{"compound": "missing Ni atom in amorphous Ni₅₀Ta₅₀", "system": "arithmetic mean over sites", "method": "r²SCAN", "remark": "not checked against measurements; a learned potential made the glass; only 2 sites gave a value; sites were chosen for an easy hop of the host's atom", "jump barrier of a neighbouring Ni atom into the vacant site [eV]": 1.52}